Calculations on CuSr₆N in C2/m with PET-MAD-S 1.6 (machine-learned potential) yield a shear modulus (Hill average) of 11.39 GPa, a Young's modulus (Hill average) of 28.32 GPa, a Poisson's ratio (Hill average) of 0.244, a longitudinal speed of sound in a polycrystal of 3.238 km/s, a transverse speed of sound in a polycrystal of 1.885 km/s and an elastic Debye temperature of 183.4 K.
With TM, we obtain for La₂RbCsO₄ in P6̄m2 (+3% biaxial strain in the (0001) plane, other dimensions held) an energy relative to the unstrained cell of 21.23 meV/atom and a mean in-plane stress, positive in tension of 5.550 GPa.